Simulation summary

formula  case  theory  remark  result
H2O adsorbed on chlorinated monoclinic HfO2(-111), with 2.3 terminal Cl and 6.9 bridging Cl per nm²  coverage 0.76 per nm², intact  RPA@PBEsol//r²SCAN+rVV10  not checked against measurements  adsorption energy (negative if bound) -0.29 eV
Hf(NEtMe)4 adsorbed on Ru(0001), with a quarter layer of O in hcp hollows (2×2)  molecular adsorbate, areal density 0.57 nm⁻²  vdW-DF2  not checked against measurements  adsorption energy (negative if bound) -1.37 eV
EtSH adsorbed on β-Si3N4(0001) with 6.0 F and 6.0 NH per nm²  coverage 0.67 per nm², intact  rev-vdW-DF2//r²SCAN+rVV10  not checked against measurements  adsorption energy (negative if bound) -0.40 eV
CF₂ on α-cristobalite SiO₂(101) with 4.9 F/nm²  molecular adsorbate, areal density 0.61 nm⁻²  r²SCAN+rVV10  not checked against measurements; at best metastable, as a reacted form is lower in r2SCAN+rVV10  adsorption energy (negative if bound) -0.25 eV
BuNH2 adsorbed on Mo(110), with half a layer of O in threefold hollows (2×1)  molecular adsorbate, areal density 0.89 nm⁻²  rev-vdW-DF2  not checked against measurements  adsorption energy (negative if bound) -1.46 eV
AlMe2Cl adsorbed on hydroxylated α-Al2O3(0001), with 15.3 bridging OH per nm²  coverage 0.73 per nm², intact  RPBE-D3//r²SCAN+rVV10  not checked against measurements; counts from the monomer, though the vapour can be largely dimers  adsorption energy (negative if bound) -1.77 eV
AlMe2Cl adsorbed on Si(111), with one H on each top Si atom  coverage 0.87 per nm², intact  RPBE-D3//r²SCAN+rVV10  not checked against measurements; counts from the monomer, though the vapour can be largely dimers  adsorption energy (negative if bound) -0.45 eV
SiBr₃I adsorbate on a Mo/Si-terminated (110) slab of tetragonal MoSi₂  -  optB88-vdW//rev-vdW-DF2  the same calculation in rev-vdW-DF2 missed its lab check  adsorption energy (negative if bound) -2.78 eV; formation energy (against HBr(g), SiH4(g), HI(g) and H2(g)) -5.78 eV